Calculations on the V_Pd[0] defect in Sn4CuPd [Fmmm] (24-atom cell) with HSE06 hybrid DFT yield a DOS near E_F (about ±0.4 eV) of 0.359 states/eV per atom.

With HSE12s, we obtain for the Y_i[0] defect in Sc3Y5 [P4mm] (32-atom cell) a DOS near E_F (about ±0.4 eV) of 1.366 states/eV per atom.

With GGA-PBEsol, we obtain for the O_i[0] defect in PdPbCs2Cl6 [Fm-3m] (40-atom cell) a DOS near E_F (about ±0.4 eV) of 0.325 states/eV per atom.

Calculations on Ga4CuNi3Ca2 [P-4m2] with DFT-LDA yield a DOS near E_F (about ±0.4 eV) of 0.561 states/eV per atom.

Calculations on the Mn_Hf[0] defect (14-fold site) in ordered Hf1.5Zr0.5Mn [P4/mmm] (24-atom cell) with MS-B86bl (remark: doubtful) yield a DOS near E_F (about ±0.4 eV) of 1.035 states/eV per atom, an electron spin polarization in an energy window around E_F of -24.93 %, a net spin magnetic moment per cell of 0.693 Bohr magnetons and a largest atomic spin magnetic moment of 3.370 Bohr magnetons.

With BEEF-vdW, we obtain for Mo2C [P-31m] a DOS near E_F (about ±0.4 eV) of 0.665 states/eV per atom.

Calculations on Ti2Mo2S7Te [P3m1] with rVV10 yield a DOS near E_F (about ±0.4 eV) of 0.371 states/eV per atom, an electron spin polarization in an energy window around E_F of 15.79 % and a largest atomic spin magnetic moment of 0.448 Bohr magnetons.

With GGA-PBEsol, we obtain for the V_Ru[0] defect (next to 8 Ru and 4 W) in IrRu5W2 [I4/mmm] (32-atom cell) a DOS near E_F (about ±0.4 eV) of 0.809 states/eV per atom.

Calculations on the V_Hf[0] defect (14-fold site) in Hf6BGe2 [P31m] (27-atom cell) with r2SCAN+SOC yield a DOS near E_F (about ±0.4 eV) of 0.663 states/eV per atom.

With HSE06 hybrid DFT, we obtain for C substituting for N in eta-Ti3N2 [R-3m] (1 in 14) a DOS near E_F (about ±0.4 eV) of 0.320 states/eV per atom.

With GGA-PBEsol, we obtain for Cr2FeAl [F-43m] (remark: doubtful) a DOS near E_F (about ±0.4 eV) of 0.908 states/eV per atom, an electron spin polarization in an energy window around E_F of -50.49 % and a largest atomic spin magnetic moment of 1.099 Bohr magnetons.

Calculations on the Ar_i[0] defect in CaCu5-type Pt5Sr (36-atom cell) with LAK yield a DOS near E_F (about ±0.4 eV) of 0.618 states/eV per atom.

With HSE12, we obtain for the Cu_Au[0] defect (next to 4 Au and 8 Cu) in Cu5Au3 [Cmmm] (32-atom cell) a DOS near E_F (about ±0.4 eV) of 0.197 states/eV per atom.

Calculations on PdIrAg6Ru [Imm2] with optB88-vdW yield a DOS near E_F (about ±0.4 eV) of 0.731 states/eV per atom, an electron spin polarization in an energy window around E_F of -19.25 % and a largest atomic spin magnetic moment of 1.391 Bohr magnetons.

Calculations on fluorite-type In2Pt with r2SCAN+SOC yield a DOS near E_F (about ±0.4 eV) of 0.410 states/eV per atom.

Calculations on Zr3NbC2N2 [P-6m2] with r2SCAN-L yield a DOS near E_F (about ±0.4 eV) of 0.316 states/eV per atom.

Calculations on the Sb_i[0] defect in Ti2SbS [R3m] (52-atom cell) with GGA-PBEsol yield a DOS near E_F (about ±0.4 eV) of 0.714 states/eV per atom.

With rVV10, we obtain for the In_Sn defect in Sn2NbS6 [C2/m] (1 in 12) (remark: doubtful: the cells may differ in a second way, such as a distortion that only some of them made, so their differences needn't come from the stated change) a DOS near E_F (about ±0.4 eV) of 0.262 states/eV per atom.

Calculations on the V_Nb[0] defect (14-fold site) in AlMn5Nb4 [P4/mmm] (40-atom cell) with r2SCAN meta-GGA yield a DOS near E_F (about ±0.4 eV) of 0.596 states/eV per atom, an electron spin polarization in an energy window around E_F of -1.46 %, a net spin magnetic moment per cell of 28.9 Bohr magnetons and a largest atomic spin magnetic moment of 3.397 Bohr magnetons.

Calculations on A15 IrNb3 with r2SCAN meta-GGA yield a DOS near E_F (about ±0.4 eV) of 0.671 states/eV per atom.

Calculations on InAu12Mg3 [P4/mmm] with GGA-PBEsol yield a DOS near E_F (about ±0.4 eV) of 0.328 states/eV per atom.

Calculations on MgY2Ag5 [I4/mmm] with GGA-PBEsol yield a DOS near E_F (about ±0.4 eV) of 0.554 states/eV per atom.

With HSE06 hybrid DFT, we obtain for Sb substituting for Si (site 3 of 3) in Ge3Si3C4 [C2] (1 in 15) a DOS near E_F (about ±0.4 eV) of 0.078 states/eV per atom.

With MS-B86bl, we obtain for the v_S[0] defect (site 2 of 8) in TaW2VS8 [P3m1] (36-atom cell) a DOS near E_F (about ±0.4 eV) of 0.267 states/eV per atom, an electron spin polarization in an energy window around E_F of -11.63 % and a largest atomic spin magnetic moment of 0.354 Bohr magnetons.

Calculations on SnAu5 [R32] with vdW-DF3-opt1 yield a DOS near E_F (about ±0.4 eV) of 0.288 states/eV per atom.

With OFR2, we obtain for the V_Al[0] defect in Al4CuRu [I4/mmm] (24-atom cell) a DOS near E_F (about ±0.4 eV) of 0.442 states/eV per atom.

Calculations on the Si_Ga defect in GaPdO2 [P6_3/mmc] (12.5% Si) with SCAN+rVV10 yield a DOS near E_F (about ±0.4 eV) of 0.192 states/eV per atom.

With GGA-PBEsol, we obtain for the Sb_As defect (site 3 of 3) in Ni3CoY2As4 [C222] (1 in 12) (remark: doubtful: it relaxed to a cell whose proportions differ from the given one's by over 8%) a DOS near E_F (about ±0.4 eV) of 0.527 states/eV per atom, an electron spin polarization in an energy window around E_F of -6.98 %, a net spin magnetic moment per cell of 0.661 Bohr magnetons and a largest atomic spin magnetic moment of 0.475 Bohr magnetons.

With GGA-PBEsol, we obtain for the v_W[0] defect (next to 3 Hf, 12 V and 1 W) in W3V8Hf [P3m1] (36-atom cell) a DOS near E_F (about ±0.4 eV) of 0.981 states/eV per atom.

With MS0, we obtain for the Si_Ge defect in filled skutterudite Pt4SrGe12 (8.33% Si) a DOS near E_F (about ±0.4 eV) of 0.453 states/eV per atom.

With r2SCAN+SOC, we obtain for Zn2Pt2La [P2/m] a DOS near E_F (about ±0.4 eV) of 0.458 states/eV per atom.

With HSE06 hybrid DFT, we obtain for neutral Y on the Ra site in cubic Mo1 O6 Ra2 Y1 [Fm-3m] (30-site supercell) a DOS near E_F (about ±0.4 eV) of 0.367 states/eV per atom.